Simulation summary

compound & case & functional & remark & result \\
\hline
amorphous SiO2 with 4.1 OH per nm², carrying the product of O-H* + Mo(MeCp)(CO)2(NO) → O-Mo(CO)2(NO)* + MeCpH & H2 adsorbed, supercell area of 1.45 nm² & HSE06-D3(BJ)//r²SCAN+rVV10 & not checked against measurements; one patch of a glass that a learned potential made; the slab has a lower form & adsorption energy of the intact molecule, negative when bound -0.32 eV \\
pristine W(110) & reaction PC8H19O3* → C8H18 + PHO3* at a full inhibitor layer of octylphosphonic acid (bound by OctPO3H2 → PC8H18O3* + ½ H2; 5.4 per nm²), supercell area of 1.48 nm² & optB88-vdW//r²SCAN+rVV10 & r2SCAN+rVV10 missed its lab check on layers' densities and losses & activation energy 1.92 eV \\
bare a-HfO2 & reaction [C6H5N]H* + Ru(EtCp)2 → [C6H5N]Ru(EtCp)* + EtCpH (Ru(EtCp)2 = bis(ethylcyclopentadienyl)ruthenium) at a full inhibitor layer of aniline (bound by aniline → C6H6N* + H*; 1.7 per nm²), 1.19 nm² supercell, gas pressure 10 Pa & transition-state theory on r²SCAN+rVV10 & not checked against measurements; crowded by its periodic images; one patch of a glass that a learned potential made; with estimated vibrations & log10 of the net rate per site in s⁻¹ at 150 °C, ignoring competing reactions -28.0; log10 of the net rate per site in s⁻¹ at 250 °C, ignoring competing reactions -22.8; log10 of the net rate per site in s⁻¹ at 350 °C, ignoring competing reactions -19.2 \\
Ru(0001) + (2×2)-O_hcp at θ = 1/4 & HfCl4 adsorbed on a full inhibitor layer of (dimethylamino)trimethylsilane (bound by SiMe3(NMe2) → SiC3H9* + C2H6N*; 1.1 per nm²), supercell area of 1.76 nm² & transition-state theory on optB88-vdW//r²SCAN+rVV10 & not checked against measurements; the inhibitors move aside, over an unknown barrier; with estimated vibrations & Arrhenius activation energy Ea,des for desorption of the intact molecule, T = 250 °C 1.86 eV; log10 of the molecular desorption rate constant in s⁻¹ at 150 °C -4.9; log10 of the molecular desorption rate constant in s⁻¹ at 250 °C -0.6; log10 of the molecular desorption rate constant in s⁻¹ at 350 °C 2.2 \\
amorphous Si3N4 film surface with NH2 and NH site densities of 4.3 and 4.3 nm⁻², respectively & reaction Ru(tmm)(CO)3 → Ru(tmm)(CO)2* + CO (Ru(tmm)(CO)3 = tricarbonyl(trimethylenemethane)ruthenium) at a full inhibitor layer of phenol (bound by phenol → C6H5O* + H*; 1.7 per nm²), supercell area of 1.16 nm² & rev-vdW-DF2//r²SCAN+rVV10 & not checked against measurements; its edge-sharing tetrahedra may be unusually reactive; one patch of a glass that a learned potential made; the slab has a lower form & adsorbed-product state energy with respect to the isolated reactants 0.48 eV; ΔEr for non-interacting reactants going to non-interacting products 0.57 eV \\
amorphous Al2O3 with 7.2 × 10¹⁴ F atoms/cm² & reaction [C6H7N]* + MoCl5 → [C6H7N]·MoCl5 at a full inhibitor layer of aniline (bound by aniline → aniline*; 0.9 per nm²), 1.11 nm² supercell, gas pressure 10 Pa & transition-state theory on HSE06-D3(BJ)//r²SCAN+rVV10 & not checked against measurements; one patch of a glass that a learned potential made; the slab has a lower form; with estimated vibrations & log10 of the net rate per site in s⁻¹ at 250 °C, ignoring competing reactions -5.2; log10 of the net rate per site in s⁻¹ at 400 °C, ignoring competing reactions -3.4; log10 of the net rate per site in s⁻¹ at 550 °C, ignoring competing reactions -3.0 \\
pristine Cu(111) & SiH3(NSi2H6) adsorbed on a full inhibitor layer of butanethiol (bound by BuSH → C4H9S* + ½ H2; 6.1 per nm²), less one molecule per cell,, supercell area of 1.48 nm² & rev-vdW-DF2//r²SCAN+rVV10 & not checked against measurements & adsorption energy of the intact molecule, negative when bound -0.41 eV \\
bare cubic TaN(100), distorted & reaction [C2H3O2]* + HfCl4 → Cl* + [C2H3O2]HfCl3* at a full inhibitor layer of acetic acid (bound by AcOH → C2H3O2* + ½ H2; 5.2 per nm²), 1.54 nm² cell & optB88-vdW//r²SCAN+rVV10 & not checked against measurements; in the adsorbed product the ligand only bridges to the surface; the ideal slab's distortion is peculiar to this cell & adsorbed-product state energy with respect to the isolated reactants -0.93 eV \\
clean (100) surface of TiN & MoCl5 adsorbed on a full inhibitor layer of butanoic acid (bound by nPrCOOH → C4H7O2* + ½ H2; 5.6 per nm²), supercell area of 1.78 nm² & rev-vdW-DF2//r²SCAN+rVV10 & not checked against measurements; the adsorbed precursor is ionized, so this holds only at about one per cell & adsorption energy of the intact molecule, negative when bound -1.33 eV \\